DFT results

## Be2MgTe3 in Cc
G0W0@r2SCAN results
calculated G₀W₀ quasiparticle band gap: 3.37 eV

## KNdW2O8 in C2/m
HSE06 results
remark: 4f levels left out
calculated smallest direct band-gap energy E_g,dir: 5.18 eV